We ran r2SCAN meta-GGA on an In atom (bonded to 6 O; 2.66 Å from the defect) at interstitial H (charge +1; as a hydroxyl; nearest metals Ga at 2.5 Å, In at 2.7 Å, In at 3.0 Å, In at 3.3 Å and Zn at 3.5 Å) in amorphous 2:1:1 indium-gallium-zinc oxide (remark: not checked against measurements; a learned potential made the glass; without the cell's charged background, about 0.2 eV higher per unit of positive charge; with the core hole its sign may differ) and found that its initial-state In 1s binding-energy shift (relative to its element's mean in the defect-free film) is 0.01 eV and its initial-state In 1s binding-energy shift (relative to the same atom without the defect) is 0.22 eV. When an In atom (bonded to 6 O; to 5 O without the defect; 2.60 Å from the defect) at an O vacancy (charge +2; the missing O was bonded to 3 In and 1 Ga; nearest metals In at 2.3 Å, In at 2.3 Å, Ga at 2.5 Å, In at 2.6 Å and In at 3.4 Å) in amorphous 5:1:3 indium-gallium-zinc oxide is calculated with r2SCAN meta-GGA (remark: not checked against measurements; a learned potential made the glass; without the cell's charged background, about 0.2 eV higher per unit of positive charge; with the core hole its sign may differ), the initial-state In 1s binding-energy shift (relative to its element's mean in the defect-free film) is 0.29 eV and the initial-state In 1s binding-energy shift (relative to the same atom without the defect) is 0.14 eV. We ran r2SCAN meta-GGA on an In atom (bonded to 4 O; to 5 O without the defect; 2.73 Å from the defect) at an O vacancy holding one H (charge +1; as H on metal; the missing O was bonded to 3 In and 1 Zn; nearest metals In at 2.1 Å, In at 2.3 Å, Zn at 2.4 Å, In at 2.7 Å and Zn at 3.1 Å) in amorphous 4:2:3 indium-gallium-zinc oxide (remark: not checked against measurements; a learned potential made the glass; without the cell's charged background, about 0.2 eV higher per unit of positive charge; with the core hole its sign may differ) and found that its initial-state In 1s binding-energy shift (relative to its element's mean in the defect-free film) is 0.40 eV and its initial-state In 1s binding-energy shift (relative to the same atom without the defect) is 0.20 eV. We ran r2SCAN meta-GGA on an In atom (bonded to 6 O; 3.89 Å from the defect) at an O vacancy (charge +2; the missing O was bonded to 2 In and 1 Zn; nearest metals In at 2.2 Å, In at 2.4 Å, Zn at 2.6 Å, Zn at 3.7 Å and Zn at 3.7 Å) in amorphous InGaZnO4 of low density (5.53 g/cm³) (remark: not checked against measurements; a learned potential made the glass; without the cell's charged background, about 0.2 eV higher per unit of positive charge; with the core hole its sign may differ) and found that its initial-state In 1s binding-energy shift (relative to its element's mean in the defect-free film) is 0.34 eV and its initial-state In 1s binding-energy shift (relative to the same atom without the defect) is -0.01 eV. When an In atom (bonded to 5 O and 1 H; to 6 O without the defect; 2.20 Å from the defect) at an O vacancy holding two H (charge +2; as one H on metal and a hydroxyl; the missing O was bonded to 1 In and 2 Ga; nearest metals Ga at 1.7 Å, Ga at 2.2 Å, In at 2.4 Å, In at 3.2 Å and Ga at 3.4 Å) in amorphous In-Ga mixed oxide with a molar In-to-Ga ratio of 3:1 is calculated with r2SCAN meta-GGA (remark: not checked against measurements; a learned potential made the glass; includes a lasting rearrangement of the glass; without the cell's charged background, about 0.2 eV higher per unit of positive charge; with the core hole its sign may differ), the initial-state In 1s binding-energy shift (relative to its element's mean in the defect-free film) is -0.15 eV and the initial-state In 1s binding-energy shift (relative to the same atom without the defect) is 0.38 eV. We ran r2SCAN meta-GGA on an In atom (bonded to 5 O and 1 H; to 5 O without the defect; 2.10 Å from the defect) at interstitial H (charge -1; as H on metal; nearest metals Zn at 1.8 Å, Zn at 1.9 Å, In at 2.1 Å, Zn at 2.9 Å and Zn at 3.0 Å) in amorphous In-Zn mixed oxide with a molar In-to-Zn ratio of 1:3 (remark: not checked against measurements; a learned potential made the glass; usually not the lowest form at this charge; without the cell's charged background, about 0.2 eV higher per unit of positive charge; with the core hole its sign may differ) and found that its initial-state In 1s binding-energy shift (relative to its element's mean in the defect-free film) is -0.05 eV and its initial-state In 1s binding-energy shift (relative to the same atom without the defect) is -0.01 eV. When an In atom (bonded to 6 O; 3.93 Å from the defect) at an O vacancy holding one H (charge +1; as H on metal; the missing O was bonded to 3 In and 1 Zn; nearest metals Zn at 2.0 Å, In at 2.2 Å, In at 2.2 Å, In at 2.7 Å and Zn at 3.3 Å) in amorphous In-Zn mixed oxide with a molar In-to-Zn ratio of 1:1 is calculated with r2SCAN meta-GGA (remark: not checked against measurements; a learned potential made the glass; without the cell's charged background, about 0.2 eV higher per unit of positive charge; with the core hole its sign may differ), the initial-state In 1s binding-energy shift (relative to its element's mean in the defect-free film) is -0.06 eV and the initial-state In 1s binding-energy shift (relative to the same atom without the defect) is 0.08 eV. When an In atom (bonded to 6 O; 3.44 Å from the defect) at interstitial H (charge +1; as a hydroxyl; nearest metals Zn at 2.3 Å, Zn at 2.5 Å, Ga at 2.5 Å, In at 2.9 Å and Ga at 3.0 Å) in amorphous In-Ga-Zn oxide (In:Ga:Zn = 1:1:2) is calculated with r2SCAN meta-GGA (remark: not checked against measurements; a learned potential made the glass; without the cell's charged background, about 0.2 eV higher per unit of positive charge; with the core hole its sign may differ), the initial-state In 1s binding-energy shift (relative to its element's mean in the defect-free film) is 0.02 eV and the initial-state In 1s binding-energy shift (relative to the same atom without the defect) is 0.03 eV. We ran r2SCAN meta-GGA on an In atom (bonded to 6 O; to 5 O without the defect; 2.75 Å from the defect) at an O vacancy holding two H (charge +2; as one H on metal and a hydroxyl; the missing O was bonded to 2 In and 1 Ga; nearest metals Ga at 1.9 Å, In at 2.3 Å, In at 2.3 Å, Ga at 3.6 Å and In at 3.7 Å) in amorphous In-Ga oxide (In:Ga = 1:1) (remark: not checked against measurements; a learned potential made the glass; without the cell's charged background, about 0.2 eV higher per unit of positive charge; with the core hole its sign may differ) and found that its initial-state In 1s binding-energy shift (relative to its element's mean in the defect-free film) is 0.50 eV and its initial-state In 1s binding-energy shift (relative to the same atom without the defect) is 0.53 eV. We ran r2SCAN meta-GGA on an In atom (bonded to 6 O; 2.47 Å from the defect) at interstitial H (charge -1; as a hydroxyl; nearest metals In at 2.5 Å, In at 2.6 Å, In at 2.6 Å, Ga at 2.9 Å and In at 3.0 Å) in amorphous In-Ga-Zn oxide (In:Ga:Zn = 1:2:1) (remark: not checked against measurements; a learned potential made the glass; it may ionize in a larger cell; metals trap two of the electrons, and in HSE06 such forms are almost never as stable as charge +1; includes a lasting rearrangement of the glass; without the cell's charged background, about 0.2 eV higher per unit of positive charge; with the core hole its sign may differ) and found that its initial-state In 1s binding-energy shift (relative to its element's mean in the defect-free film) is -0.21 eV and its initial-state In 1s binding-energy shift (relative to the same atom without the defect) is -0.04 eV. When an In atom (with a share of the trapped electrons; neighbours O at 2.11, 2.15, 2.16, 2.28 and 2.41 Å; nearest metal In at 2.98 Å; 2.26 Å from the defect) at an O vacancy holding one H (charge -1; as H on metal; the missing O was bonded to 4 In; nearest metals In at 1.9 Å, In at 2.0 Å, In at 2.3 Å, In at 2.3 Å and Ga at 3.5 Å) in amorphous 3:1:2 indium-gallium-zinc oxide is calculated with r2SCAN meta-GGA (remark: not checked against measurements; a learned potential made the glass; metals trap two of the electrons, and in HSE06 such forms are almost never as stable as charge +1; without the cell's charged background, about 0.2 eV higher per unit of positive charge; with the core hole its sign may differ), the initial-state In 1s binding-energy shift (relative to its element's mean in the defect-free film) is 0.21 eV and the initial-state In 1s binding-energy shift (relative to the same atom without the defect) is 0.00 eV. When an In atom (neighbours O at 2.07, 2.10, 2.18, 2.20, 2.35 and 2.49 Å; nearest metal In at 2.94 Å; 3.03 Å from the defect) at interstitial H (charge +1; as a hydroxyl; nearest metals In at 2.6 Å, In at 2.6 Å, In at 2.9 Å, In at 3.0 Å and In at 3.2 Å) in amorphous In2O3 is calculated with r2SCAN meta-GGA (remark: not checked against measurements; a learned potential made the glass; without the cell's charged background, about 0.2 eV higher per unit of positive charge; with the core hole its sign may differ), the initial-state In 1s binding-energy shift (relative to its element's mean in the defect-free film) is 0.36 eV and the initial-state In 1s binding-energy shift (relative to the same atom without the defect) is 0.44 eV. When an In atom (bonded to 5 O and 1 H; to 6 O without the defect; 2.32 Å from the defect) at interstitial H (charge -1; as H on metal; nearest metals Zn at 1.7 Å, In at 2.3 Å, In at 2.4 Å, In at 2.5 Å and In at 3.0 Å) in amorphous 4:1:1 indium-gallium-zinc oxide is calculated with r2SCAN meta-GGA (remark: not checked against measurements; a learned potential made the glass; usually not the lowest form at this charge; includes a lasting rearrangement of the glass; without the cell's charged background, about 0.2 eV higher per unit of positive charge; with the core hole its sign may differ), the initial-state In 1s binding-energy shift (relative to its element's mean in the defect-free film) is 0.36 eV and the initial-state In 1s binding-energy shift (relative to the same atom without the defect) is 0.45 eV. When an In atom (bonded to 6 O; 3.82 Å from the defect) at interstitial H (charge -1; as a hydroxyl; nearest metals Zn at 2.5 Å, In at 2.6 Å, In at 2.7 Å, In at 3.4 Å and In at 3.6 Å) in amorphous 10:1:1 indium-gallium-zinc oxide is calculated with r2SCAN meta-GGA (remark: not checked against measurements; a learned potential made the glass; it may ionize in a larger cell; metals trap two of the electrons, and in HSE06 such forms are almost never as stable as charge +1; includes a lasting rearrangement of the glass; without the cell's charged background, about 0.2 eV higher per unit of positive charge; with the core hole its sign may differ), the initial-state In 1s binding-energy shift (relative to its element's mean in the defect-free film) is -0.28 eV and the initial-state In 1s binding-energy shift (relative to the same atom without the defect) is 0.11 eV. When an In atom (bonded to 6 O; 3.50 Å from the defect) at an O vacancy (charge +2; the missing O was bonded to 1 In, 1 Ga and 1 Zn; nearest metals In at 2.3 Å, Zn at 2.5 Å, Ga at 2.7 Å, In at 3.4 Å and In at 3.5 Å) in amorphous 1:1:4 indium-gallium-zinc oxide is calculated with r2SCAN meta-GGA (remark: not checked against measurements; a learned potential made the glass; without the cell's charged background, about 0.2 eV higher per unit of positive charge; with the core hole its sign may differ), the initial-state In 1s binding-energy shift (relative to its element's mean in the defect-free film) is -0.30 eV and the initial-state In 1s binding-energy shift (relative to the same atom without the defect) is -0.19 eV.